Formula & Case & Method & Remark & Result \\
\hline
V_O containing one H in amorphous In_1Ga_4Zn_1O_x & average over 6 sites with 3 Ga around the site & DFT-HSE06 & a learned potential made the glass; not checked against measurements; leaves out levels buried in the valence band; some of its traps are shallow in r2SCAN, and may ionise in a larger cell & occupied Kohn-Sham defect level with respect to the conduction band edge, charge -1 -1.16 eV \\
vacant O site in amorphous In–Ga–Zn oxide (In:Ga:Zn = 4:2:3) & avg. over sites & DFT-HSE06 & a learned potential made the glass; probably too shallow; leaves out levels buried in the valence band, so may be too shallow; some of its traps are shallow in r2SCAN, and may ionise in a larger cell & occupied Kohn-Sham defect level with respect to the conduction band edge, charge 0 -1.07 eV \\
hydrogen interstitial (H_i) in amorphous Ga-Zn oxide with Ga:Zn = 1:5 & avg. over sites & DFT-r2SCAN & a learned potential made the glass; not checked against measurements; leaves out levels buried in the valence band, so may be too shallow; some of its traps are shallow in r2SCAN, and may ionise in a larger cell & filled Kohn-Sham defect level relative to the conduction band minimum (charge -1, as a hydroxyl beside two trapped electrons) -0.38 eV \\
hydrogen interstitial defect in amorphous In-Ga-Zn oxide of metal composition In:Ga:Zn = 1:1:2 & avg. over sites & DD-PBE0 & a learned potential made the glass; not checked against measurements; leaves out levels buried in the valence band, so may be too shallow; some of its traps are shallow in r2SCAN, and may ionise in a larger cell & filled Kohn-Sham defect level relative to the conduction band minimum (charge -1, as a hydroxyl beside two trapped electrons) -1.65 eV \\
interstitial H in amorphous InGaZnO4 (cooled at 270 K/ps) & mean over sites & HSE06 (relaxed in HSE06) & a learned potential made the glass; not checked against measurements; leaves out levels buried in the valence band, so may be too shallow; some of its traps are shallow in r2SCAN, and may ionise in a larger cell & filled Kohn-Sham defect level relative to the conduction band minimum (charge -1, as a hydroxyl beside two trapped electrons) -1.10 eV \\
hydrogen interstitial (H_i) in amorphous Ga-Zn oxide with Ga:Zn = 1:2 & avg. over sites & HISS & a learned potential made the glass; not checked against measurements; leaves out levels buried in the valence band, so may be too shallow; some of its traps are shallow in r2SCAN, and may ionise in a larger cell & filled Kohn-Sham defect level relative to the conduction band minimum (charge -1, as a hydroxyl beside two trapped electrons) -1.69 eV \\
interstitial H in amorphous In-Ga oxide (In:Ga = 2:1) & mean over sites & DD-PBE0 & a learned potential made the glass; not checked against measurements; leaves out levels buried in the valence band, so may be too shallow; some of its traps are shallow in r2SCAN, and may ionise in a larger cell & filled Kohn-Sham defect level relative to the conduction band minimum (charge -1, as a hydroxyl beside two trapped electrons) -1.51 eV \\
an O vacancy holding one H in amorphous In-Ga-Zn oxide (In:Ga:Zn = 4:1:1) & mean over 3 sites with 4 In around the site & DFT-HSE06 & a learned potential made the glass; not checked against measurements; leaves out levels buried in the valence band; some of its traps are shallow in r2SCAN, and may ionise in a larger cell & occupied Kohn-Sham defect level with respect to the conduction band edge, charge -1 -0.52 eV \\
vacant O site in amorphous In–Ga–Zn oxide (In:Ga:Zn = 5:1:6) & average over 7 sites, each O site surrounded by 2 In + 2 Zn & DFT-HSE06 & a learned potential made the glass; probably too shallow; leaves out levels buried in the valence band; some of its traps are shallow in r2SCAN, and may ionise in a larger cell & occupied Kohn-Sham defect level with respect to the conduction band edge, charge 0 -0.86 eV \\
an O vacancy holding one H in amorphous In-Zn oxide (In:Zn = 5:1) & mean over sites & DFT-r2SCAN & a learned potential made the glass; not checked against measurements; leaves out levels buried in the valence band, so may be too shallow; some of its traps are shallow in r2SCAN, and may ionise in a larger cell & occupied Kohn-Sham defect level with respect to the conduction band edge, charge -1 -0.01 eV \\
hydrogen interstitial (H_i) in amorphous In-Zn oxide with In:Zn = 1:1 & avg. over sites & HSE06 (relaxed in HSE06) & a learned potential made the glass; not checked against measurements; leaves out levels buried in the valence band, so may be too shallow; some of its traps are shallow in r2SCAN, and may ionise in a larger cell & filled Kohn-Sham defect level relative to the conduction band minimum (charge -1, as a hydroxyl beside two trapped electrons) -0.68 eV \\
O vacancy holding one H in amorphous Ga-Zn oxide (Ga:Zn = 1:1) & avg. over sites & HSE06 (relaxed in HSE06) & a learned potential made the glass; not checked against measurements; leaves out levels buried in the valence band, so may be too shallow; some of its traps are shallow in r2SCAN, and may ionise in a larger cell & occupied Kohn-Sham defect level with respect to the conduction band edge, charge -1 -1.61 eV \\